Calculated properties

PBEsol run on MgNi3 (P6_3/mmc, No. 194) finished: density of states within about 0.2 eV of the Fermi energy = 0.997 states/eV per atom, near-E_F spin polarization = -54.72 %, max. atomic spin moment m_s = 0.390 μ_B, magnetocrystalline anisotropy energy E_MCA (positive favors an easy axis) = -0.037 meV atom⁻¹, magnetocrystalline anisotropy constant K (K > 0 for an easy axis) = -0.499 MJ/m³, local orbital moment on the most magnetic species = 0.031 μ_B
PBEsol run on MgYSc2Zn4 (R-3m), (10-10) surface, 6.8 Å film finished: density of states within about 0.2 eV of the Fermi energy = 0.884 states/eV per atom
r2SCAN run on Mg5NiZn4 (P4/mmm, No. 123), (110) surface plane, 6.7 Å film (remark: doubtful) finished: density of states within about 0.2 eV of the Fermi energy = 0.406 states/eV per atom
PBEsol run on Cu2InFeSe4 (I-42m, No. 121), (100) surface plane, 11.3 Å film finished: density of states within about 0.2 eV of the Fermi energy = 0.497 states/eV per atom, near-E_F spin polarization = -24.99 %, max. atomic spin moment m_s = 3.119 μ_B
HISS run on Heusler YCu2In (Fm-3m), (110) surface, 6.9 Å film finished: density of states within about 0.2 eV of the Fermi energy = 0.415 states/eV per atom
LDA run on ScZr4In (Cmmm, No. 65), (010) surface plane, 7.1 Å film finished: density of states within about 0.2 eV of the Fermi energy = 1.862 states/eV per atom
PBEsol run on C54-titanium disilicide, (110) surface plane, 4.1 Å film finished: density of states within about 0.2 eV of the Fermi energy = 0.463 states/eV per atom
HSE06 run on Mg3Ir2Ag (P4/mmm, No. 123), (110) surface plane, 9.0 Å film finished: density of states within about 0.2 eV of the Fermi energy = 0.286 states/eV per atom